According to rev-vdW-DF2, the reaction Ni(iPr-dad)* → Ni* + iPr-dad* on Al-terminated Ni2Al3(10-11) (iPr-dad: 1,4-diisopropyl-1,4-diazabutadiene) (remark: this method puts whole depositions too far uphill; the surface itself rearranges) has a reaction energy for separately adsorbed reactants and products of -0.15 eV.

At the rev-vdW-DF2 level, the reaction Ni(tmeda)Cl2* + Al* → Ni(tmeda)Cl* + AlCl* on Al-terminated NiAl(100) (tmeda: tetramethylethylenediamine) (remark: this method puts whole depositions too far uphill) shows a reaction energy for separately adsorbed reactants and products of -0.01 eV.

At the r2SCAN+rVV10 level, the reaction AlMe3 → AlMe2* + Me* (dissociative adsorption) on uncovered Co(0001) surface (cell cross-section 0.84 nm² parallel to the surface) (remark: not checked against measurements) shows an E$_{rxn}$ at the most stable site found (product vs. separated reactants) of -1.94 eV.

According to r2SCAN+rVV10//rev-vdW-DF2, splitting of CHCHCCHCHCHC* into co-products CCHCHCHC* and C$_2$H$_2$* on the (111) face of platinum (remark: not checked against measurements) has a reaction energy for separately adsorbed reactants and products of 0.06 eV.

According to r2SCAN+rVV10, the ligand transfer F* + Hhfac → hfac* + HF, which hands hfac to a top Si atom (originally bonded to 3 N and 1 F) on β-Si$_3$N$_4$(0001) (θ_F = 6.0 nm⁻², θ_NH = 6.0 nm⁻²) (simulation cell with a 1.50 nm² cross-section parallel to the surface) (remark: not checked against measurements; the product has a lower form) has a reaction energy from the separated reactants to the separated products of 0.98 eV and a product desorption energy of 0.63 eV.

According to PBE0-D3(BJ) on r2SCAN+rVV10 geometries, the reaction C-C + HBr → C-Br + H-C of one molecule with one C-C bond in amorphous hydrogenated carbon (a-C:H) containing 36 at.% hydrogen (C$_{96}$H$_{54}$ model) (mean value for 2 representative bonds) (remark: the same calculation in r2SCAN+rVV10 missed its lab check on reaction energies; the glass is a bond-switching model; many such bonds gave no path; at some sites the product is barely a minimum) has a ΔE$_{rxn}$ (vs. free molecule + empty glass, negative = favourable) of 1.98 eV.

At the optB88-vdW//rev-vdW-DF2 level, the reaction CH$_3$CH$_2$OH* → CH$_3$CHOH* + H* on Mo(110) with 1.1 toluene per nm² preadsorbed (1.75 nm² of surface per periodic cell) (remark: not checked against measurements) shows a reaction energy for separately adsorbed reactants and products of -0.41 eV.

At the rev-vdW-DF2 on r2SCAN+rVV10 geometries level, the reaction Si-O + NH3 → Si-NH2 + H-O of one molecule with one Si-O bond in Hf$_2$Si$_2$O$_5$N$_2$ in the amorphous state (mean value for 3 representative bonds) (remark: the same calculation in r2SCAN+rVV10 missed its lab check on reaction energies; a learned potential made the glass; the search is unsure in glasses with a metal; at some sites it includes a lasting rearrangement of the glass) shows a ΔE$_{rxn}$ (vs. free molecule + empty glass, negative = favourable) of 1.23 eV.

At the rev-vdW-DF2 level, the dissociation of adsorbed SiH$_2$I$_2$ into adsorbed SiHI$_2$ and H on I-covered, Si-terminated tetragonal MoSi$_2$(112) (5.6 I nm⁻²) (1.24 nm² of surface per periodic cell) (remark: not checked against measurements; the surface itself rearranges; the layer rearranges into a higher form than its reference, and a lower one may exist; the search may have missed a lower arrangement of the layer) shows a reaction energy for separately adsorbed reactants and products of 0.18 eV.

At the rev-vdW-DF2 level, SiHI* dissociation to SiI* + H* over Si-terminated HfSi(210) (lattice constants b < c < a) (remark: not checked against measurements) shows a reaction energy for separately adsorbed reactants and products of 0.26 eV.

According to HSE06-D3(BJ)//r2SCAN+rVV10, the reaction I* + H* → HI(g) (recombinative desorption) at the two atoms of one dimer (Ge-I and Sn-H) on otherwise clean germanium (001)-(2×1) surface (cell cross-section 2.56 nm² parallel to the surface) (remark: not checked against measurements) has a ΔE$_{rxn}$ (separated products) of 1.98 eV, a reaction energy with products still adsorbed of 1.37 eV and a desorption energy of the gaseous product of 0.61 eV.

At the r2SCAN+rVV10 level, the etch step (*Si)2(*SiCl)SiCl + Cl(g) → (*Si)(*SiCl)SiCl2 + *Si• (Cl• breaking the Si-Si back bond; biaxially strained by -2%) on Si(100)-(2×1) surface with every surface dimer terminated by one Cl per atom (simulation cell with a 1.14 nm² cross-section parallel to the surface) (remark: not checked against measurements; its electronic state is in doubt; without the halogen atom's spin-orbit coupling) shows an energy of reaction, separated reactants to product of -1.36 eV.

At the r2SCAN+rVV10 level, the reaction Si-C + CH3OH → Si-OCH3 + H-C of one molecule with one Si-C bond in a-SiC:H with 42 at.% H (modeled as Si$_{40}$C$_{44}$H$_{60}$) (search over bonds of this kind, lowest result) (remark: this method missed its lab check on reaction energies; the glass is a bond-switching model) shows a ΔE$_{rxn}$ (vs. free molecule + empty glass, negative = favourable) of -1.73 eV.

At the r2SCAN+rVV10 level, the reaction Zn-O + H2 → Zn-H + H-O of one molecule with one Zn-O bond in InGaZnO$_4$ in the amorphous state (for one 2.05 Å bond chosen for a low-energy transition state, attacked Zn bonded to 4 O, leaving O bonded to 2 Ga and 2 Zn at 99°, 113° and 126° to that bond) (remark: this method missed its lab check on reaction energies; a learned potential made the glass; other bonds change too; the search is unsure in glasses with a metal; reducing the cations instead may be far more favourable) shows a ΔE$_{rxn}$ (vs. free molecule + empty glass, negative = favourable) of 0.54 eV.

According to ωB97M-V//r2SCAN+rVV10, the ligand transfer Cl* + Hdmae → dmae* + HCl (dmae = 2-dimethylaminoethoxide), which hands dmae to a top Cu atom (originally bonded to 3 Cl) on CuCl(110) (simulation cell with a 1.60 nm² cross-section parallel to the surface) (remark: not checked against measurements; the whole slab distorted, so it may not be the real surface) has a ΔE (separated reactants → separated products, most stable surface structure found) of 0.38 eV.

At the rev-vdW-DF2 on r2SCAN+rVV10 geometries level, the reaction Nb-O + NH3 → Nb-NH2 + H-O of one molecule with one Nb-O bond in amorphous Nb2O5 (at one 3.39 Å bond picked for a low transition state, with the attacked Nb bonded to 5 O, and the leaving O to 2 Nb at angles of 113° and 134° to the bond) (remark: the same calculation in r2SCAN+rVV10 missed its lab check on reaction energies; a learned potential made the glass; other bonds change too; the search is unsure in glasses with a metal; the attacked bond doesn't fully break; counted from a lower form of the glass) shows a ΔE$_{rxn}$ (vs. free molecule + empty glass, negative = favourable) of -0.41 eV.

According to optB88-vdW//rev-vdW-DF2, the reaction Mo(NH2)(CO)5* → Mo(NH2)(CO)4* + CO* on Mo/N-terminated β-Mo2N(001) (remark: this method puts whole depositions too far uphill; a ligand is bound by another atom than usual) has a reaction energy for separately adsorbed reactants and products of -1.69 eV.

According to PBE0-D3(BJ) on r2SCAN+rVV10 geometries, the reaction Ga-O + HF → Ga-F + H-O of one molecule with one Ga-O bond in amorphous Ga2O3 (at one 1.9 Å bond picked as typical, with the attacked Ga bonded to 4 O, and the leaving O to 3 Ga at angles of 101° and 137° to the bond) (remark: the same calculation in r2SCAN+rVV10 missed its lab check on reaction energies; a learned potential made the glass; other bonds change too; the search is unsure in glasses with a metal; the molecule falls apart with no barrier; includes a lasting rearrangement of the glass) has a ΔE$_{rxn}$ (vs. free molecule + empty glass, negative = favourable) of -0.04 eV.

According to RPBE//rev-vdW-DF2, Ir(CH$_2$CHCHCH$_2$)* + O* -> Ir* + CH$_2$CHCH(CH$_2$)O* on iridium(100) (remark: this method puts whole depositions too far uphill) has a reaction energy for separately adsorbed reactants and products of 0.77 eV.

According to rev-vdW-DF2, the conversion of adsorbed H$_2$O and adsorbed chlorine into adsorbed HCl and adsorbed OH on Si/Ti-terminated Ti$_5$Si$_3$(0001) (remark: not checked against measurements; the program warned about an electronic state) has a reaction energy for separately adsorbed reactants and products of 0.88 eV.

At the optB88-vdW//rev-vdW-DF2 level, the reaction SiF4* → SiF3* + F* on Si-terminated TaSi2(10-12) precovered with 3.9 Cl per nm² (1.53 nm² cell) (remark: not checked against measurements) shows a reaction energy for separately adsorbed reactants and products of -0.34 eV.

According to RPBE//r2SCAN+rVV10, the reaction O-AlMeCl* + H → O-AlMe* + HCl (ligand's removal by a hydrogen atom; following O-H* + AlMe2Cl → O-AlMeCl* + CH4; the grafted Al is bonded to one O and one OH of the surface) on OH-terminated α-cristobalite SiO$_2$(101) with 4.9 OH nm⁻² as single silanols (calculated in a cell of 1.63 square nanometers) (remark: not checked against measurements) has a reaction energy from separated reactants to separated products of 0.53 eV, a net energy change for adsorption plus surface reaction, starting from separated reactants and excluding product desorption of 0.53 eV and a desorption energy of the gas-phase product of -0.01 eV.

At the r2SCAN+rVV10 level, the reaction NMe2* → MeN=CH2* + H* (ligand's decomposition on a metal; following HNMe2 → NMe2* + H) on uncovered W(110) surface (cell cross-section 1.13 nm² parallel to the surface) (remark: not checked against measurements) shows a reaction energy ΔE of -0.99 eV and a ΔE$_{rxn}$, product at the best site found of -1.12 eV.

According to rev-vdW-DF2, the reaction Ni(CH2CHCH2)* → Ni* + CH2CHCH2* on Si-terminated NiSi2(111) precovered with 15.6 Ni per nm² (1.15 nm² of surface per periodic cell) (remark: this method puts whole depositions too far uphill) has a reaction energy for separately adsorbed reactants and products of 0.58 eV.

According to r2SCAN on r2SCAN+rVV10 geometries, the reaction Si-H + H2S → Si-SH + H2 of one molecule with one Si-H bond in a-Si:H supercell of composition H$_{12}$Si$_{108}$ (hydrogen atomic fraction 10%) (mean value for 3 representative bonds) (remark: the same calculation in r2SCAN+rVV10 missed its lab check on reaction energies; a learned potential made the glass; some cells of the glass have a lower form) has a reaction energy (relative to the gas-phase molecule and pristine glass, by-product in the gas phase, negative if exothermic) of 0.12 eV.

According to optB88-vdW//rev-vdW-DF2, the reaction SiH2Cl2* → SiHCl2* + H* on Si-terminated IrSi(011) (axes b < a < c) precovered with 19.1 Ir per nm² (1.57 nm² cell) (remark: not checked against measurements; the surface itself rearranges; it may split as it lands; an adsorbed state may be short-lived) has a reaction energy for separately adsorbed reactants and products of -2.02 eV.

At the rev-vdW-DF2 level, AlF$_2$I(ads) → AlF$_2$(ads) + I(ads) on Al-terminated D023-ZrAl$_3$(110) (remark: this method puts whole depositions too far uphill) shows a reaction energy for separately adsorbed reactants and products of 0.01 eV.

According to HSE06-D3(BJ)//r2SCAN+rVV10, the reaction C2H5* + H* → C2H6(g) (recombinative desorption) at two bonded surface atoms (In-C2H5 and N-H) on otherwise uncovered (10$\bar{1}$0) surface of InN (cell cross-section 1.61 nm² parallel to the surface) (remark: not checked against measurements) has a ΔE$_{rxn}$ (separated products) of 1.81 eV, a reaction energy with products still adsorbed of 1.38 eV and a desorption energy of the gaseous product of 0.43 eV.

At the rev-vdW-DF2 level, the reaction NH* → H* + N* on Al/Cu-terminated θ-CuAl2(101) (remark: not checked against measurements; the surface itself rearranges) shows a reaction energy for separately adsorbed reactants and products of -0.01 eV.

According to rev-vdW-DF2, *C$_2$H$_2$ + *O → *CHC + *OH on Rh(100) (remark: not checked against measurements) has a reaction energy for separately adsorbed reactants and products of 0.07 eV.

At the optB88-vdW//rev-vdW-DF2 level, the reaction CH* → C* + H* on Si-terminated tetragonal WSi2(112) precovered with 4.8 F per nm² (1.24 nm² of surface per periodic cell) (remark: not checked against measurements; the surface itself rearranges) shows a reaction energy for separately adsorbed reactants and products of 1.15 eV.

At the r2SCAN+rVV10//rev-vdW-DF2 level, the reaction Si2Cl6* → SiCl2SiCl3* + Cl* on Si-terminated ZrSi2(021) (axes c < a < b) (remark: not checked against measurements; an adsorbed state has a lower form, perhaps behind a barrier) shows a reaction energy for separately adsorbed reactants and products of -1.73 eV.